DFT results

orthorhombic Fe2PrB6 in Immm, orthorhombic; DFT-PBE; E_f -0.45 eV per atom
tetragonal MnNaRb2F6 in I4/mmm, tetragonal; r2SCAN+U; E_f -3.02 eV per atom
tetragonal CoNiBi4O8 in P-4, tetragonal; r2SCAN+U; E_f -1.31 eV per atom
trigonal FeCsGeO4 in P321, trigonal; r2SCAN+U; E_f -1.84 eV per atom
trigonal Lu2CaO2F4 in P-3m1, trigonal; hybrid DFT (HSE06); E_f -3.99 eV per atom
tetragonal CrSrO2 in I-42d, tetragonal; DFT (r2SCAN); E_f -2.21 eV per atom
tetragonal HgNa2SiS4 in I-4, tetragonal; DFT (r2SCAN); E_f -0.93 eV per atom
K2SrP4O12 in I-4; DFT (r2SCAN); E_f -2.60 eV per atom
rhombohedral Ga3Li8 in R-3m, rhombohedral; DFT-PBE; E_f -0.24 eV per atom
RbBiF4 in I41/amd; DFT (r2SCAN); E_f -2.72 eV per atom
monoclinic Mn9O10 in P2, monoclinic; r2SCAN+U; E_f -1.86 eV per atom
rhombohedral Li2SiF6 in R3, rhombohedral; hybrid DFT (HSE06); E_f -3.25 eV per atom; vs experiment: Li2SiF6 (P321): formation enthalpy = -704.4 kcal/mol (298 K)
triclinic Ni3NaF12 in P-1, triclinic; r2SCAN+U; E_f -1.78 eV per atom
triclinic ordered Sn0.25Si0.75S2 in P1, triclinic; r2SCAN+rVV10; E_f -0.67 eV per atom
orthorhombic HfScSi in Fmmm, orthorhombic; DFT-PBE; E_f -0.62 eV per atom
orthorhombic BiLiCs2 in Cmcm, orthorhombic; r2SCAN+rVV10; E_f -0.58 eV per atom
cubic Fe2Co3Ca3O12 in Ia-3d, cubic; r2SCAN+U; E_f -1.90 eV per atom
Ta3Os in Fm-3m; DFT (r2SCAN); E_f -0.31 eV per atom
tetragonal GaLiTe2 in P41212, tetragonal; r2SCAN+rVV10; E_f -0.66 eV per atom
orthorhombic OsReTa in Ama2, orthorhombic; DFT-PBE; E_f 0.02 eV per atom
orthorhombic NbInI8 in Cmcm, orthorhombic; r2SCAN+rVV10; E_f -0.54 eV per atom
rhombohedral SnInCo2Fe2Ti2 in R-3m, rhombohedral; DFT (r2SCAN); E_f -0.19 eV per atom
trigonal RePdCl6 in P-31c, trigonal; r2SCAN+rVV10; E_f -0.83 eV per atom
monoclinic SiB2O5 in C2, monoclinic; DFT-PBE; E_f -2.52 eV per atom